Calculated properties

* silicon (Si) [#227], Fe substituting for Si at the 30° Shockley partial, Burgers vector 1/6⟨112⟩, line along ⟨110⟩, glide plane (111), core structure: glide set, with its core atoms paired along the line, one defect per 15.4 Å of line: DFT (r2SCAN) (remark: this method missed its lab check) binding energy to the dislocation in charge state -1 (positive = attractive) 0.83 eV, binding energy to the dislocation in charge state 0 (positive = attractive) 0.86 eV
* molybdenum (Mo) [#229], Cu solute substituting for Mo at the edge dislocation with Burgers vector 1/2⟨111⟩, 1/2⟨111⟩(110) slip system, dislocation line along ⟨112⟩, one defect every 7.7 Å along the dislocation: r2SCAN on PBEsol geometries (remark: this method missed its lab check in other metals) segregation energy to the dislocation, sign chosen so that positive means attraction 1.23 eV
* silicon carbide (SiC) [#186], molybdenum on the silicon sublattice at the Si core of a basal 90° Shockley partial, 4H polytype, Burgers vector 1/3⟨1-100⟩, line along ⟨11-20⟩, glide plane (0001), core structure: glide set, with the double-period reconstruction, one defect per 12.3 Å of line: HSE06 on r2SCAN geometries (remark: the same calculation in r2SCAN missed its lab check in Si) binding energy to the dislocation in charge state 0 (positive = attractive) 1.09 eV, binding energy to the dislocation in charge state +1 (positive = attractive) 1.20 eV
* ruthenium metal (Ru) [#194], Nb replacing Ru at the 1/3⟨11-20⟩(0001) edge dislocation, 1/3⟨11-20⟩(0001) slip system, line direction ξ = ⟨1-100⟩, 1 defect per 9.3 Å of line length: DFT (PBEsol) (remark: the same calculation in r2SCAN missed its lab check in other metals) segregation energy to the dislocation, sign chosen so that positive means attraction 1.19 eV